crystal  symmetry  functional  remark  result
Li2FeSiO4  Pmn21  r2SCAN+U  -  mass density 3.27 g/cm^3; energy relative to competing phases -24 meV per atom
AlZn$_{2}$CuTe$_{4}$  #121  AMSET without the carriers' screening of phonons (r2SCAN's bands fitted to HSE06's, with spin-orbit coupling)  -  μ$_{h}$ (AMSET, 900 K) 30 cm2/V·s; (S²σ)_max for hole doping (AMSET, T = 900 K) 23.0 μW/(cm K²); p-type Seebeck coefficient S (10¹⁹ cm⁻³, 900 K, AMSET) 424 uV/K; maximum p-type thermoelectric figure of merit at 900 K (assumed κ$_{L}$) 1.09; AMSET-calculated p-type mobility at 900 K along the axis with the second-highest mobility 29 cm2/V·s; Fröhlich scattering rate for holes in the pristine material at 900 K 98.1 per ps
LaAsP$_{4}$  #11  perturbation theory (r2SCAN)  -  ε$_{∞}$ (AMSET input) 11.3
FeLa$_{3}$O$_{6}$  #36  Boltzmann equation in r2SCAN+U  without scattering by spins  r2SCAN+U Boltzmann-transport phonon thermal conductivity anisotropy factor (highest/lowest direction) at T = 300 K 1.58; lattice thermal conductivity along the least conductive direction at 300 K (BTE, r2SCAN+U) 2.50 W m-1 K-1; r2SCAN+U direction-averaged lattice thermal conductivity κ$_{L}$ at 300 K 3.13 W m-1 K-1